At the r2SCAN+rVV10 level, a Cl atom (bonded to Mo, and to Ti of the surface; one of 3 alike) of intact adsorbed MoOCl4 on bare TiN(100) (coverage 0.86 per nm²) (remark: partly dissociated, with a bond stretched by over 18%; may be in another magnetic state) shows a Cl–Mo bond length of 2.45 Å, a bond length between adsorbate Cl and surface Ti of 2.42 Å and a height relative to the topmost heavy atom of the surface before adsorption of 2.4 Å.

At the r2SCAN+rVV10 level, a Cl atom (in Cl4HMo; bonded to Mo; 2.3 Å above the adsorbate-free surface's top heavy atom; one of 3 alike) of reacted MoOCl4 (split into Cl4Mo (on H) and O (on Si)) on Si(100)-(2×1), with one H on each dimer atom (coverage 0.85 per nm²) (remark: other products may be lower) shows a Cl–Mo bond length of 2.26 Å.